Simulation summary

According to rVV10, neutral V_{Ge} (next to 6 Pt and 1 Ru) in RuPt₄NiGe₄ in Amm2 (cell size N_atoms = 30) has a DOS within ~0.4 eV of E_F of 0.520 states/eV per atom.

According to DFT-LDA, Pd_{Pt} in MnCo₃PtNi₃ in Pmm2 (substituted fraction x = 1/4) has a DOS within ~0.4 eV of E_F of 1.528 states/eV per atom, an electron spin polarization in an energy window around E_F of -16.68 %, a total spin magnetic moment of the cell of 35.04 Bohr magnetons and a maximum atom-resolved spin moment of 2.495 Bohr magnetons.

At the RS-DDH level, BaMg₂Te₃ in Immm shows a calculated band gap E_g of 1.8 eV.

At the r²SCAN level, Cr_{Ta} (6-fold site) in ε-TaN in P6̄2m (with 16.7% chromium) (remark: doubtful: the cells may differ in a second way, such as a distortion that only some of them made, so their differences needn't come from the stated change) shows a doped-site bond distance d_avg, averaged over the 6 nearest neighbours of 2.130 Å.